DFT results

tetragonal Ag-Zn-Al compound Ag₂Zn₉Al (space group P4/mmm, No. 123); r²SCAN; wavelength (dip in reflectance): 470 nm; reflectance (dip in reflectance): 75 %
tetragonal calcium cobalt iridium boride CaCoIrB₂ (space group I-4m2, No. 119); r²SCAN; wavelength (dip in reflectance): 440 nm; reflectance (dip in reflectance): 29 %
LaRhPN (space group P4/nmm); r²SCAN; wavelength (dip in reflectance): 570 nm; reflectance (dip in reflectance): 27 %
orthorhombic La₄NTeSe₂ (space group Cmcm, No. 63); r2SCAN+rVV10; wavelength (dip in reflectance): 540 nm; reflectance (dip in reflectance): 17 %
orthorhombic yttrium iridium hydride YIrH₅ (space group Immm, No. 71); r²SCAN; wavelength (dip in reflectance): 440 nm; reflectance (dip in reflectance): 21 %
tetragonal Y₂SbO₂ (space group I4/mmm, No. 139); r²SCAN; wavelength (dip in reflectance): 510 nm; reflectance (dip in reflectance): 8 %
tetragonal lanthanum lutetium silicide La₂LuSi₂ (space group P4/mbm, No. 127); r²SCAN; wavelength (dip in reflectance): 670 nm; reflectance (dip in reflectance): 46 %
cubic Ca-La-Pd-Ga compound CaLaPdGa (space group F-43m, No. 216); r²SCAN; wavelength (dip in reflectance): 660 nm; reflectance (dip in reflectance): 42 %
tetragonal Ba-Pd-Zn compound BaPd₂Zn₂ (space group I4/mmm, No. 139); r²SCAN; wavelength (dip in reflectance): 430 nm; reflectance (dip in reflectance): 41 %
rhombohedral calcium scandium telluride CaScTe₂ (space group R-3m, No. 166); r2SCAN+rVV10; wavelength (dip in reflectance): 740 nm; reflectance (dip in reflectance): 16 %
orthorhombic Ag₃Br₃F (space group Cmcm, No. 63); r2SCAN+rVV10; wavelength (dip in reflectance): 500 nm; reflectance (dip in reflectance): 6 %
cubic Ti-Mn-Rh compound TiMnRh₂ (space group Fm-3m, No. 225); r²SCAN; wavelength (dip in reflectance): 600 nm; reflectance (dip in reflectance): 51 %